Simulation summary

compound & symmetry & method & result \\
\hline
Na2ReF6 & P42/mnm & DFT (r2SCAN) & number of 5d electrons per rhenium atom in filled states 4.3; VBM-referenced center of mass of the occupied Re 5d partial DOS -3.50 eV; number of 2p electrons per fluorine atom in filled states 5.6; VBM-referenced center of mass of the occupied F 2p partial DOS -5.15 eV \\
MgCrNi6 & P4/mmm & DFT (r2SCAN) & magnitude of the Cr quadrupole coupling constant 1.22 MHz; highest Cr NQR frequency 0.608 MHz \\
Np(P2S6)2 & I41/a & r2SCAN shifted to the HSE06 gap & long-wavelength refractive index 2.30; electronic part of the relative permittivity (εel) 5.30; refractive index at a wavelength of 589 nm 2.49; double refraction at long wavelengths 0.226; birefringence at a wavelength of 589 nm 0.306; direct absorption onset at α = 1 μm⁻¹ 2.28 eV \\
ZnB2S4O16 & P21/c & DFT (r2SCAN) & zinc electric field gradient (Vzz) -3.56 ×10²¹ V/m²; EFG asymmetry parameter η at the Zn site 0.49; magnitude of the Zn quadrupole coupling constant 10.5 MHz; highest Zn NQR frequency 3.02 MHz; boron electric field gradient (Vzz) 0.48 ×10²¹ V/m²; EFG asymmetry parameter η at the B site 0.59 \\
Rb2CrCl5·H2O & Pnma & r2SCAN+U & mean atoms-in-molecules (AIM) charge on Rb 0.88 e; mean atoms-in-molecules (AIM) charge on Cr 1.72 e; mean atoms-in-molecules (AIM) charge on O -1.23 e; mean atoms-in-molecules (AIM) charge on H 0.63 e; mean atoms-in-molecules (AIM) charge on Cl -0.70 e \\
Sr₂Rh₄AuSn₃ & P4̄m2, No. 115 & DFT (r2SCAN) & strontium electric field gradient (Vzz) 1.34 ×10²¹ V/m²; EFG asymmetry parameter η at the Sr site 0.22; magnitude of the Sr quadrupole coupling constant 9.88 MHz; highest Sr NQR frequency 1.64 MHz \\
K₂Li₂PuSe₄ & C2/m, No. 12 & r2SCAN+rVV10 & Li–Se nearest-neighbor distance 2.52 Å; Pu–Se nearest-neighbor distance 2.83 Å; K–Se nearest-neighbor distance 3.35 Å \\
C₁₆H₂₂F₄I₂N₂ & P1̄, No. 2 & r2SCAN+rVV10 & average electron effective mass 2.40 m_e \\